Simulation summary

ordered In0.5Al0.5Se (I-42d) was studied in WC, where its direction-averaged hole mass mh (harmonic mean) equals 0.467 m₀.

Within DFT-PBEsol, Al2In4N3As3 (P3m1) is found to have an average volume per atom of 19.5 Å³/atom.

InIrF6 (R-3) was studied in MS2, where its calculated bandgap energy equals 1.91 eV.

MgAg2GeS2Se2 (Fmm2) was studied in DFT-PBEsol, where its CBM effective mass equals 0.09 m₀.

Within LDA+SOC, the rubidium palladium hydride Rb2PdH6 (Fm-3m) (+0.5% (001) biaxial strain) is found to have a strain energy Es of 0.070 meV atom⁻¹ and an average in-plane stress (σxx + σyy)/2 (tensile > 0) of 0.141 GPa.

ordered Ge1.5Si1.5N4 (R3) (uniaxially strained by -1.5% along [0001]) was studied in DFT-PBEsol, where its calculated minimum direct energy gap equals 3.016 eV.

VW3O8 (Immm) (-2.4% uniaxial strain along [001]) was studied in DFT-PBEsol, where its magnetic moment per atom equals 0.06 μB/atom.

C7H8N4Te (P21) was studied in r²SCAN+D3(BJ), where its direction-averaged hole mass mh (harmonic mean) equals 4.683 m₀.

ordered GeS0.2Se0.6Te0.2 (R3m) was studied in DFT-r2SCAN, where its calculated minimum direct energy gap equals 0.714 eV.

Within DFT-HSE06, CoAg2Sr2O2Se2 (I4/mmm) is found to have a calculated bandgap energy of 0.00 eV.

BTe3O3F15 (P63/m) (-3% (0001) biaxial strain) was studied in GW (G0W0 from r²SCAN), where its calculated minimum direct energy gap equals 9.095 eV.

ordered Ga0.625Al0.375P0.125Sb0.875 (Pmm2) was studied in PET-OMAD-S (machine-learned potential), where its Voigt–Reuss–Hill shear modulus equals 27.87 GPa, its Hill-averaged Young's modulus equals 70.95 GPa, its Poisson's ratio (Voigt–Reuss–Hill average) equals 0.273, its empirically predicted hardness HV equals 4.208 GPa, its longitudinal sound speed in the polycrystalline material equals 4.246 km/s and its polycrystalline transverse sound velocity equals 2.372 km/s.

Within r²SCAN+D3(BJ), Al9Y3N2 (P-3m1) (on the lattice of Al9In3N2) is found to have a DOS within ~0.4 eV of EF of 0.406 states/eV per atom.

Within AM05, ordered In2Se0.5S0.5 (R-3m) (at 4 GPa) is found to have a DOS within ~0.4 eV of EF of 0.353 states/eV per atom.

Bi3SbTe6 (R-3m) was studied in PBE0-1/3, where its calculated bandgap energy equals 1.60 eV.

Within DFT-r2SCAN, SNF3 (Pnma) is found to have a calculated minimum direct energy gap of 5.258 eV.

Within DFT (LDA), GeIn2Te4 (I-4m2) (remark: doubtful: it includes the strain energy of another functional's geometry) is found to have an E_f of -0.09 eV/atom.

Within DFT-PBEsol, ordered In0.25Al0.75Sb0.5As0.5 (R3m) (-1.5% (0001) biaxial strain) is found to have a strain energy Es of 4.665 meV atom⁻¹ and an average in-plane stress (σxx + σyy)/2 (tensile > 0) of -1.834 GPa.

the cesium nickel fluoride CsNiF3 (Pm-3m) was studied in LAK, where its magnetic moment per atom equals 0.00 μB/atom. When CsNiF3 (phase not stated) is measured, the saturation moment per atom is 0.12 μB (4.2 K, not the form ordering near 2.7 K).

Within DFT-PBEsol, Ti5WRu4 intermetallic (P4/mmm) is found to have an E_f of -0.60 eV/atom.

the molybdenum gallium carbide Mo3GaC2 (P63/mmc) was studied in vdW-DF2 (remark: doubtful: it includes the strain energy of another functional's geometry), where its E_f equals 0.09 eV/atom.

the hafnium silicide Hf2Si (Pnma) was studied in DFT-r2SCAN, where its polycrystalline transverse sound velocity equals 2.302 km/s and its Debye temperature from elastic constants equals 287.5 K.

Within DFT-HSE06, the magnesium silver hydride Mg2AgH5 (Cmcm) is found to have an average volume per atom of 10.9 Å³/atom.

Within BEEF-vdW, TaCo4Cu intermetallic (F-43m) is found to have a calculated bandgap energy of 0.00 eV.